Simulation summary

rhodium (#225), cleavage fracture on a (111) plane decorated with As_Rh substitutional defects, Γ_As = 4.0 nm⁻² (1 per 4 primitive 2D cells), cell charge q = 0, cleaved between atomic planes spaced by 2.19 Å by RPBE on rescaled r2SCAN geometries (remark: the same calculation in r2SCAN missed its lab check) → change in the relaxed work of separation per As atom (its segregation energy from the crystal to the new surface, negative if it embrittles) -1.21 eV, relative change in the relaxed work of separation (from the pure crystal's) -20.6 %
a-SiO2 (4.1 OH/nm²), p-toluidine adsorbed, cell footprint 1.45 nm², gas pressure set to 10 Pa by transition-state theory on r2SCAN+rVV10 (remark: not checked against measurements; one patch of a glass that a learned potential made; the slab has a lower form) → log10 of the equilibrium fractional coverage by the intact molecule, ignoring reactions (250 °C) -4.2
the aqueous cleavage of the Si-N bond of Si(NH2)2(OH)-NHSiH3 (a cluster model of silicon nitride) by water (helped by H3PO4), 3 further explicit waters, etchant at 1 mol/L, associative path by ωB97M-V/SMD//B3LYP-D4 (remark: this method missed its lab check) → Gibbs energy of the fourth transition state relative to the separated reactants (H transfer, 25 °C) -33.9 kJ/mol, Gibbs energy of the fourth intermediate relative to the separated reactants (adduct, 25 °C) -48.1 kJ/mol, Gibbs energy of the fifth transition state relative to the separated reactants (Si-O breaks, 25 °C) -18.6 kJ/mol, Gibbs energy of the fifth intermediate relative to the separated reactants (adduct, 25 °C) -51.5 kJ/mol, Gibbs energy of the sixth intermediate relative to the separated reactants (adduct, 25 °C) -13.0 kJ/mol, Gibbs energy of the seventh intermediate relative to the separated reactants (adduct, 25 °C) -33.9 kJ/mol
a free-standing (001) film of 6 cation layers cut from anatase (I41/amd) TiO2, 2×2 cell, with 3 H2O taken up on each face per 57 Å² cell by one-shot HSE06 on r2SCAN+rVV10 orbitals and geometries (remark: not checked against measurements; these methods wrongly put other TiO2 phases below rutile) → energy relative to the bulk rutile (P42/mnm) phase and free H2O at 0 K -26.5 meV per cation, energy of the crystal that it was cut from relative to the bulk rutile (P42/mnm) phase -90.5 meV per cation
reaction SiHCH3* → SiCH3* + H* on Si-terminated ZrSi2(021) (axes c < a < b) by r2SCAN+rVV10//rev-vdW-DF2 (remark: the same calculation in rev-vdW-DF2 missed its lab check) → activation barrier from the adsorbed reactant 0.29 eV
alpha-GeTe (R3m), interstitial Pd, with the pure elements as reservoirs by r2SCAN+rVV10 with HSE06 band edges (remark: a lower state may be missing; not checked against measurements) → formation energy with Fermi level in mid gap 0.36 eV, most stable charge with Fermi level in mid gap 0.00 e
amorphous mixed oxide of indium, gallium and zinc in the atomic proportions 2:1:1, In atom (bonded to 7 O; 3.64 Å from the defect) at an O vacancy holding two H (charge 0; as two H on metals; the missing O was bonded to 3 In and 1 Zn; nearest metals In at 2.0 Å, In at 2.2 Å, In at 2.3 Å, Zn at 3.1 Å and Ga at 3.6 Å) by LAK on r2SCAN geometries (remark: such values missed their lab check, which had only other elements; a learned potential made the glass) → quadrupole coupling C_Q of ¹¹⁵In -100 MHz
reaction Ti(NH2)CpCl3* → Ti(NH2)CpCl2* + Cl* on N/Ti-terminated TiN(100) by rev-vdW-DF2 (remark: this method missed its lab check) → activation barrier from the adsorbed reactant 0.77 eV
C2* on Al-terminated θ-CuAl2(001) by rev-vdW-DF2 (remark: this method missed its lab check) → formation energy (against CH4(g) and H2(g)) 3.64 eV
the aqueous cleavage of the Zr-N bond of Zr(OH)3-NHZr(OH)3 (a cluster model of the oxidised surface of a nitride of Zr) by HCl, 3 further explicit waters, etchant at 1 mol/L, its parts already together, a path on which the metal first binds the new group by r2SCAN-D4/SMD//B3LYP-D4 (remark: this method missed its lab check; includes the metal's uptake of water; the metal may hold too few waters; forms with a further bridge, which can be much lower, were left out) → Gibbs energy of the reactant complex relative to the separated reactants (25 °C) -161.2 kJ/mol, Gibbs energy of the first transition state relative to the separated reactants (Zr-Cl forms, 25 °C) -134.5 kJ/mol, Gibbs energy of the intermediate relative to the separated reactants (with the bond whole and a new group other than water on the metal, 25 °C) -171.1 kJ/mol, Gibbs energy of the product complex relative to the separated reactants (25 °C) -221.3 kJ/mol
the gas-phase reaction Y(SiH3)Cl2 → YCl2 + SiH3 by a collision-limit estimate on ωB97M(2)//PBE0-D3(BJ) (remark: not checked against measurements) → log10 of an upper bound on the high-pressure rate constant in s⁻¹ (200 °C) -8.5, log10 of an upper bound on the high-pressure rate constant in s⁻¹ (300 °C) -4.1, log10 of an upper bound on the high-pressure rate constant in s⁻¹ (400 °C) -0.9
vapor-phase conversion of Ir(acac)(CO)2 into IrH2(acac)(CO)2 by oxidative addition of H2, acac: acetylacetonate by PBE0-D3(BJ)//ωB97X-D3(BJ) (remark: the same calculation in ωB97M-V missed its lab check on activation energies) → activation enthalpy at 298 K (from separated reactants, singlet path) 96.1 kJ/mol